{"formula": "MnFe3Ge8", "sg": "C222", "xc": "PET-OMat-S (machine-learned potential)", "softest optical mode frequency at q = 0 (negative if unstable) [1/cm]": 87.41}
{"formula": "ordered Hf₀.₄Zr₀.₆S₂", "case": "freestanding sheet, -2.4% in-plane biaxial strain", "xc": "PBE", "softest optical mode frequency at q = 0 (negative if unstable) [1/cm]": 23.54}
{"formula": "C", "case": "sheet, -1% uniaxial strain in its plane, at right angles to a shortest lattice vector", "xc": "PBE", "softest optical mode frequency at q = 0 (negative if unstable) [1/cm]": 869.9}
{"formula": "ordered TiSi₀.₅Ge₀.₅", "sg": "C2/m", "xc": "RPBE", "softest optical mode frequency at q = 0 (negative if unstable) [1/cm]": 82.16}
{"formula": "A15 Ta₃Au", "xc": "PBE", "softest optical mode frequency at q = 0 (negative if unstable) [1/cm]": 71.80}
{"formula": "SnZnTe₂", "case": "freestanding sheet, -1.5% in-plane biaxial strain", "xc": "PET-MAD-S 1.6 (machine-learned potential)", "softest optical mode frequency at q = 0 (negative if unstable) [1/cm]": 27.19}
{"formula": "alpha-HgS", "xc": "PBE+D3(BJ)", "softest optical mode frequency at q = 0 (negative if unstable) [1/cm]": 32.04}
{"formula": "YAl₃O₆", "sg": "R3", "case": "ε = -3.6% along [0001], all other strain components zero", "xc": "LDA", "softest optical mode frequency at q = 0 (negative if unstable) [1/cm]": 167.0}